First-principles data

r2SCAN-D4/SMD//B3LYP-D4 run on the aqueous cleavage of the Si-O bond of Si(OH)2-O in the ring Si(OH)2O(SiH2O)2 (a cluster model of strained SiO2) by water, 3 further explicit waters, in pure water, associative path (remark: this method missed its lab check) finished: ΔG of the reactant complex vs. separated reactants (25 °C) = 8.6 kJ mol⁻¹, free energy of the Si–O bond-forming transition state TS1 relative to the isolated reactants at 25 °C = 46.2 kJ mol⁻¹, ΔG of the first intermediate (adduct) vs. separated reactants at 25 °C = 42.6 kJ mol⁻¹, relative free energy at 25 °C of the adduct formed as the second intermediate, with the sum of the isolated reactants set to zero = 68.4 kJ mol⁻¹, ΔG of the product complex vs. separated reactants (25 °C) = -0.2 kJ mol⁻¹
r2SCAN on r2SCAN+rVV10 geometries run on Fe in place of Ti at the head-to-tail 90° domain wall on (101) in tetragonal PbTiO3, charge -1, defect at (0.5, 0.5, 0.5) of the non-polar parent's cell, one defect per 89 Å² of wall (remark: not checked against measurements; the periodic cell distorts the wall's potential step; uncorrected for its images' field, which can attract the wall) finished: defect–wall interaction energy, with attraction counted as positive = 0.047 eV, energy difference between the two domains (absolute value) = 0.002 eV
rev-vdW-DF2 run on CCN adsorbed on the Si-terminated NbSi2(10-12) surface (remark: the surface itself rearranges) finished: net Bader charge of the adsorbate = -2.86 e, work function change upon adsorption at one adsorbate per 1.53 nm² = -0.12 eV, highest harmonic vibrational frequency of the adsorbate = 1277 cm^-1
PBEsol (partly with r2SCAN force constants) + T-matrix and Boltzmann transport run on indium gallium zinc oxide (No. 160), antimony on the gallium site (Sb_Ga), ordered model, neutral, 1e20 defects/cm³ (remark: the same calculation in r2SCAN missed its lab check; the real, disordered material conducts heat much less well) finished: average defect scattering rate of 0.5 THz phonons from the force-constant difference alone = 0.088 ns⁻¹, average defect scattering rate of 1 THz phonons from the force-constant difference alone = 2.3 ns⁻¹, average defect scattering rate of 1.5 THz phonons from the force-constant difference alone = 57 ns⁻¹, average defect scattering rate of 2 THz phonons from the force-constant difference alone = 110 ns⁻¹, average defect scattering rate of 3 THz phonons from the force-constant difference alone = 57 ns⁻¹, average defect scattering rate of 4 THz phonons from the force-constant difference alone = 35 ns⁻¹
ωB97M-V/SMD//B3LYP-D4 run on aqueous cleavage of the Ti-N bond of Ti(OH)3-NHTi(OH)3 (a cluster model of the oxidised surface of a nitride of Ti) by oxalic acid, 3 further explicit waters, etchant at 1 mol/L, a path on which the metal first binds the new group (remark: this method missed its lab check; includes the metal's uptake of water; the metal may hold too few waters; forms with a further bridge, which can be much lower, were left out) finished: ΔG of the reactant complex vs. separated reactants (25 °C) = 1.4 kJ mol⁻¹, ΔG‡(TS1) vs. separated reactants (Ti–O formation + H transfer, 25 °C) = 3.6 kJ mol⁻¹, ΔG(INT1) at 25 °C relative to separated reactants (scissile bond intact, incoming non-water ligand coordinated to the metal) = -24.5 kJ mol⁻¹, ΔG(separated reactants → transition state 2) for forming the Ti–O bond at 25 °C = -11.8 kJ mol⁻¹, relative Gibbs energy ΔG of INT2 (bond uncleaved, incoming non-water group bound to the metal, 25 °C, separated reactants as zero) = -92.3 kJ mol⁻¹, ΔG of the product complex vs. separated reactants (25 °C) = -131.4 kJ mol⁻¹
HSE06 ΔSCF on r2SCAN+rVV10 geometries run on p(2×2) asymmetric-dimer reconstruction of clean Si(100), C atom (in C4H13N2Si; bonded to 3 H and N; C-N 1.49 Å; one of 3 alike) of reacted SiH(NMe2)3 (split into C4H13N2Si (on Si) and C2H6N (on Si)), coverage 0.85 per nm² (remark: its lab check passed, but had no case like this; other products may be lower) finished: C 1s XPS binding energy referred to the vacuum level of the surface before adsorption and calibrated to a single measured peak = 291.46 eV
r2SCAN+rVV10 run on scandium-doped zinc blende GaN, 29.2 at.% on the cation sublattice, stress-free, one quasi-random Ga34Sc14N48 cell finished: average Bader charge of Ga = 1.62 e, average Bader charge of Sc = 1.88 e, average Bader charge of N = -1.70 e
harmonic transition-state theory on optB88-vdW//rev-vdW-DF2 run on reaction Rh(C2H4)2(Cp)* → Rh(C2H4)(Cp)* + C2H4* on Rh(111) precovered with 5.1 H per nm², 1.57 nm² cell (remark: the same calculation in rev-vdW-DF2 missed its lab check on clean surfaces' barriers; a lower path, on which other bonds change too, may exist; any barrier to entering the layer is left out; only an estimate, as no saddle converged; may be too fast, as any rise to the separated fragments isn't counted) finished: common logarithm of the reaction probability per surface collision from the gas phase at 300 °C, layer blocking not included = -0.1
ωB97M-V without VV10//ωB97X-D3(BJ) run on gaseous Zn(CF3), name: (trifluoromethyl)zinc finished: permanent dipole moment = 2.72 D
r2SCAN+rVV10 run on monoclinic (P21/c) HfO2 with Mg on 3.12% of the cation sites and compensating vacancies on 1.56% of the O sites, clamped to the polar phase's (001) plane at -3% biaxial strain, in its own lowest orientation, one quasi-random Hf31MgO63 cell (remark: not checked against measurements) finished: shortest lattice parameter of the pseudocubic cell = 4.865 Å, intermediate axis length of the pseudocubic unit cell = 5.066 Å, max(apc, bpc, cpc) = 5.378 Å
r2SCAN+rVV10 run on a free-standing (001) film of 3 cation layers cut from polar orthorhombic (Pca21) Hf0.5Zr0.5O2, polar axis c, Hf and Zr in alternate planes, with 2 H2O taken up on each face and 1 × (H⁺ taken off on the positive face and H⁺ added on the negative face) per 26 Å² cell (remark: not checked against measurements) finished: average cation–H2O bond length for 1-fold coordinated H2O on the negative polar surface = 2.25 Å, mean q_Bader of H2O bound to 1 cation (P− surface) = -0.02 e
rev-vdW-DF2 run on cyclo[CH(Si)CHCHCHCH] adsorbed on Si-terminated IrSi(011) (axes b < a < c) finished: smallest bond length between Si of the adsorbate and Ir of the surface = 2.33 Å, shortest Si-Si bond length at the adsorbate/surface interface = 2.75 Å, smallest bond length between C of the adsorbate and Si of the surface = 1.96 Å, Si–C bond distance in the adsorbate = 1.96 Å, d_max(C-C) within the adsorbate = 1.56 Å